Compound	Space group	Method	Volume per atom [Å³ per atom]
NaAl(CO3)2	R32	DFT-HSE06	10
cubic KAgPdF6	F-43m	DFT-r2SCAN	14